RPBE run on Fe₅Co(010) slab (space group Cmmm, no. 65) finished: DFT-RPBE adsorption energy Ead of molecularly adsorbed N₂ = -0.37 eV